First-principles data

| formula | symmetry | system | lab value | theory | remark | result |
|---|---|---|---|---|---|---|
| NbVO5 | Cc, #9 | neutral vanadium vacancy, 28-atom cell, from the pure elements | - | rev-vdW-DF2 | doubtful: it includes the strain energy of another functional's geometry | formation energy 15.20 eV |
| BN | P-6m2, #187 | 2D sheet, 1 layer | - | r2SCAN+rVV10 | - | mean distance to the nearest neighbour 1.444 Å; height between the outermost atoms 0.000 Å; lattice constant a 2.501 Å |
| beta-La(001) surface | - | 7.7 Å film | - | DFT-LDA | - | density of states within about 0.2 eV of the Fermi level 1.418 states/eV per atom |
| Ca2Si2As2PBr3 | Cm | - | - | DFT-LDA | doubtful: it includes the strain energy of another functional's geometry | formation energy -0.79 eV per atom |
| SrTaNO2(010) surface | Pmc2_1, #26 | 23.0 Å film | - | r2SCAN meta-GGA | - | ionization energy 5.70 eV |
| Ag5NiSn2 | Pmm2 | - | - | r2SCAN meta-GGA | doubtful: it includes the strain energy of another functional's geometry | formation energy 0.09 eV per atom |
| hcp Au | P63/mmc | (0001) surface, 21.9 Å film | Au (Fm-3m): mean surface energy 1.4 J/m² (solid-vapor) | PET-MAD-S 1.6 (machine-learned potential) | - | surface energy 0.73 J/m² |
| Ba2ZrTiO6 | Fm-3m, #225 | neutral Zr vacancy, 40-atom cell | - | PBE+U | doubtful: the moment doesn't fit the electron count, so bands are partly filled on this k-mesh | net spin moment of the cell 3.338 μB; largest spin moment on one atom 0.368 μB |
| GaAl2AsSb2 | P3m1, #156 | - | - | r2SCAN meta-GGA | - | calculated band gap 0.45 eV |
| BaSi2 | P6/mmm | (11-20) surface, 8.2 Å film | - | DFT (PBEsol) | - | mean distance to the nearest neighbour 2.719 Å; distance between the film's outermost nuclei 6.694 Å; shortest distance between two atoms 2.362 Å |
| WSeTe | Pnma, #62 | - | - | PBE+D3(BJ) | - | lattice constant a 13.56 Å; lattice constant b 3.387 Å; lattice constant c 5.845 Å; density 9.658 g/cm³; mean distance to the nearest neighbour 2.596 Å; mean spacing of the layers 6.782 Å |
| TaMo | Pm-3m | - | - | EAM (force field) | - | elastic Debye temperature 327.6 K |
| HfZrN2Cl2 | C2/m, #12 | - | - | PET-OMat-S+D3(BJ) (machine-learned potential) | - | formation energy -2.08 eV per atom |
| LiAg2Cd(110) surface | Fm-3m, #225 | 6.9 Å film | - | PET-OMat-S (machine-learned potential) | - | surface energy 0.64 J/m² |
| CdSc2S4 | I-4, #82 | Sc-site Pb (site 2 of 2), 1 in 10 | undoped CdSc2S4 (spinel, Fd-3m): band gap 2.3 eV | HSEsol | - | calculated widest gap near the Fermi level 1.480 eV; calculated gap between filled and empty levels 0.761 eV; net spin moment of the cell 1 μB; largest spin moment on one atom 0.123 μB |
| CoNi3Ge2Si2 | Pm, #6 | - | - | LAK | - | density of states within about 0.4 eV of the Fermi level 0.312 states/eV per atom |
| InGa4P5 | R3m | (11-20) surface, 5.9 Å film | - | DFT (PBEsol) | - | mean distance to the nearest neighbour 2.356 Å; distance between the film's outermost nuclei 4.676 Å; shortest distance between two atoms 2.319 Å |
| Se | Pm-3m, #221 | substitutional S dopant, 1 in 64 | - | PET-MAD-S 1.6 (machine-learned potential) | - | substitution energy 0.66 eV |
| SnSi2CGe2 | Imm2 | - | - | DFT-LDA | - | formation energy 0.19 eV per atom |
| FeAl | Pm-3m | (110) surface, 8.0 Å film | - | DFT-LDA | - | work function 4.80 eV |
| TaNbCN | Cm, #8 | - | - | DFT (PBE) | - | volume 11.2 Å³ per atom |
| NbMo2CrN4 | P-6m2 | In substituting for Cr, 1 in 4 | - | DFT (PBEsol) | - | lattice constant a 2.854 Å; lattice constant c 11.15 Å; mean distance from the doped site to its 6 nearest neighbours 2.218 Å; change in volume per atom 3.344 % |
| W2SSe3 | P2/m, #10 | 2D sheet, 2 layers | - | PBE+D3(BJ) | - | calculated band gap 1.32 eV |
| thortveitite (Sc2Si2O7) | C2/m, #12 | (110) surface plane, 15.4 Å film | - | SevenNet-0 (machine-learned potential) | - | surface energy 0.87 J/m² |
| MoRu(11-20) surface | P-6m2, #187 | 8.3 Å film | - | DFT (PBE) | - | work function 4.15 eV |
| Y3Al2 | P42/mnm | (100) surface, 12.4 Å film | - | DFT (PBE) | - | surface energy 1.19 J/m² |
| MnSb4 | - | (110) film, about 8 Å thick | - | DFT (PBE) | - | density of states within about 0.2 eV of the Fermi level 0.547 states/eV per atom; spin polarisation near the Fermi level 10.18 %; largest spin moment on one atom 3.426 μB |
| Heusler VMn2Al(110) surface | - | 6.1 Å film | - | r2SCAN meta-GGA | doubtful: it includes the strain energy of another functional's geometry | surface energy 2.04 J/m² |
| CrIrCoPb(110) surface | F-43m, #216 | 6.7 Å film | - | DFT (PBE) | doubtful | surface energy 1.06 J/m² |
| SiGe11 | P3m1, #156 | Si-site In, 1 in 4 | - | DFT (PBE) | doubtful | substitution energy 0.56 eV |
| MnS(001) surface | Fm-3m, #225 | 12.4 Å film | - | LDA (VWN) | not the ground state | magnetic moment 2.00 μB per atom |
| NaLiTi2O4 | C2/m, #12 | - | - | DFT (PBEsol) | - | lattice constant a 10.60 Å; lattice constant b 2.921 Å; lattice constant c 5.074 Å; density 4.056 g/cm³; mean distance to the nearest neighbour 2.078 Å; β of the conventional cell 98.70 ° |